Calculated properties

Q: What does PBEsol on r²SCAN geometries give for Pd on Si's site in ZrSi2 (space group Cmcm) (the lowest of the inequivalent sites, rich limits set by the pure elements or spontaneous vacancies, ignoring other compounds) (remark: not checked against measurements)?
A: The Pd impurity formation energy in the Zr-rich limit, referenced to bulk Pd is -1.66 eV and the Pd impurity formation energy in the Si-rich limit, referenced to bulk Pd is -0.52 eV.

Q: What does DFT-r2SCAN give for the Rh_{N} defect in Ti2N (space group P42/mnm) (remark: not checked against measurements)?
A: The defect formation energy of dissolved Rh, chemical potentials set by bulk Rh and N2 is 6.83 eV.